- PtSeO4 (Cmcm): HSE06 longest distance from O to its first shell of neighbours 2.057 Å
- ordered HfMo0.5W0.5O5 (Pm), -0.5% biaxial strain in the (001) plane: r²SCAN longest distance from O to its first shell of neighbours 2.176 Å, strain normal to the (001) plane 0.336 %
- Ta3NbO10 (P1): r²SCAN longest distance from O to its first shell of neighbours 2.197 Å
- Bi2GeO5 (Cmc21), -3.6% uniaxial strain along [010]: r²SCAN longest distance from O to its first shell of neighbours 2.774 Å, mean transverse strain 0.961 %
- Ca3Cu2O5 (Immm), +1% biaxial strain in the (010) plane: r²SCAN longest distance from O to its first shell of neighbours 1.961 Å, strain normal to the (010) plane -0.566 %
- triclinic CuO4W, at 3 GPa: r²SCAN longest distance from O to its first shell of neighbours 2.051 Å, change in volume -2.922 %
- Nb2O5 (P-1), at 12 GPa: HSE06+D3 longest distance from O to its first shell of neighbours 2.192 Å, change in volume -21.64 %
- C12H8O4S4 (C2221), +1.2% biaxial strain in the (001) plane: r2SCAN+D3(BJ) longest distance from O to its first shell of neighbours 1.450 Å, strain normal to the (001) plane -0.481 %
- O4Ru (C2/c), +2% biaxial strain in the (001) plane: r2SCAN+D3(BJ) longest distance from O to its first shell of neighbours 1.689 Å, strain normal to the (001) plane -0.964 %
- La2NiO4 (Cmce), at 2.5 GPa: PBEsol longest distance from O to its first shell of neighbours 2.332 Å, change in volume -1.732 %
- F6NO2Pt (Cmmm): r2SCAN+D3(BJ) longest distance from O to its first shell of neighbours 1.131 Å
- Sc2VAsO8 (Amm2), +2.25% biaxial strain in the (001) plane: HSE06 longest distance from O to its first shell of neighbours 1.770 Å, strain normal to the (001) plane -2.214 %
- ordered ScTa0.5Nb0.5O4 (Pnc2), at 12 GPa: r²SCAN longest distance from O to its first shell of neighbours 2.112 Å, change in volume -4.957 %
- Ti8SnGeN4O2 (Imm2), -1.2% biaxial strain in the (001) plane: r²SCAN longest distance from O to its first shell of neighbours 2.253 Å, strain normal to the (001) plane 0.882 %
- SO2 (P21), at 1.5 GPa: HSE06+D3 longest distance from O to its first shell of neighbours 1.424 Å, change in volume -14.64 %
- AgAuLa2O4 (P-1), -1% uniaxial strain along [010]: HSE06 longest distance from O to its first shell of neighbours 2.447 Å, mean transverse strain 0.311 %
- LaN2OTa (Fmmm), +3% uniaxial strain along [100]: r²SCAN longest distance from O to its first shell of neighbours 2.092 Å, mean transverse strain -0.621 %
- MgZn5O6 (C222), +1.6% biaxial strain in the (010) plane: r²SCAN longest distance from O to its first shell of neighbours 1.984 Å, strain normal to the (010) plane -2.534 %
- C2H12N12O4 (C2/c), at 1 GPa: HSE06+D3 longest distance from O to its first shell of neighbours 1.003 Å, change in volume -3.515 %
- β-Al2TiO5 (Cmcm), -1.2% biaxial strain in the (001) plane: r²SCAN longest distance from O to its first shell of neighbours 2.154 Å, strain normal to the (001) plane 1.024 %
- ordered ZnSi0.75Ge0.25O3 (P-1), at 10 GPa: HSE06 longest distance from O to its first shell of neighbours 2.137 Å, change in volume -3.439 %
- CuO8S2Zn (C2/m), +2.25% biaxial strain in the (001) plane: HSE06 longest distance from O to its first shell of neighbours 1.487 Å, strain normal to the (001) plane -1.588 %
- C6H4Br2O2Se (Pc), at 1.5 GPa: r2SCAN+D3(BJ) longest distance from O to its first shell of neighbours 1.445 Å, change in volume -9.078 %
- alpha-Al2O4Sr, -0.5% biaxial strain in the (100) plane: r²SCAN longest distance from O to its first shell of neighbours 1.769 Å, strain normal to the (100) plane 0.385 %